At the r²SCAN level, Mg_i in amorphous Ta3N5 (defect charge +2, ensemble average over cells) (remark: a learned potential made the glass) shows a Mg Bader charge, transition-state configuration of migration of 1.71 e, a N↑ − N↓ at the saddle point of migration of 0.0 μB, a NN distance of Mg (migration transition state, TS) of 1.92 Å and a saddle-point strain energy of the amorphous network during migration of 2.26 eV.
At the r²SCAN level, Mg_i in amorphous La2O3 (defect charge +2, ensemble average over cells) (remark: a learned potential made the glass) shows a Bader charge of Mg in the initial state of the migration of 1.73 e, a total magnetisation at the starting point of the migration path of 0.0 μB, a Mg nearest-neighbor distance before migration of 1.97 Å and a glass strain energy at the initial minimum of the migration path of 1.77 eV.
According to r²SCAN, Mg_i in amorphous W4N (optimized from starting points in the largest free-volume pockets, avg. over sites) (remark: a learned potential made the glass) has a QTAIM charge of Mg at the equilibrium position of 1.62 e, a volume assigned to magnesium at rest by Bader partitioning of the charge density of 4.5 Å³, a Mg magnetic moment at the energy minimum of 0 μB and a nearest-neighbor distance of Mg in the relaxed structure of 2.06 Å.